Simulation summary

According to r2SCAN, the La-Ni-Ga-Sn compound La2Ni2Ga3Sn (Cmmm) has an electrons per atom (filled shells, La 5d) of 2.1, a band centre from the Fermi level (filled shells, La 5d) of -2.18 eV, an electrons per atom (filled shells, La 4f) of 0.2, a band centre from the Fermi level (filled shells, La 4f) of -1.47 eV, an electrons per atom (filled shells, Ni 3d) of 8.9 and a band centre from the Fermi level (filled shells, Ni 3d) of -1.93 eV.

At the r2SCAN+rVV10 level, C16H14BaO8 (C2/c) shows an electron mass (at 2° from the normal to the bc plane) of 14 m_e and an electron mass (across that direction) of 17 m_e.

At the r2SCAN level, Os2GdCP (Cmcm) shows a shear modulus of 81.8 GPa, a Young's modulus of 219 GPa, a Poisson ratio of 0.34, a density of 12.9 g/cm³, a hydrostatic bulk modulus of 223 GPa and a universal anisotropy index of 0.44.

According to r2SCAN, palladium copper germanide (Pd6Cu5Ge) (Cmmm) has a field gradient Vzz (Ge) of -1.19 ×10²¹ V/m², a field gradient's asymmetry (Ge) of 0.31, a quadrupole coupling size (Ge) of 5.66 MHz and a highest NQR line (Ge) of 0.936 MHz.

At the r2SCAN level, Bi2ScO4F (P4/mmm) shows an energy above hull of 64 meV/atom, a cohesive energy of 4.88 eV/atom, a density of 7.87 g/cm³ and a formation energy with spin-orbit coupling of -2.165 eV/atom.

According to HSE06, VO2F (Pnma) has a computed least direct gap of 4.32 eV and a computed band gap with spin-orbit coupling of 4.09 eV.

At the r2SCAN level, lanthanum manganese cobalt silicide (LaMnCoSi2) (I-4m2) shows a net magnetic moment of 0.0 μB/atom.

At the r2SCAN level, Al2Zr8C3N3 (P-3m1) shows a permittivity at 633 nm (ε1) of -0.35 and a permittivity at 633 nm (ε2) of 25.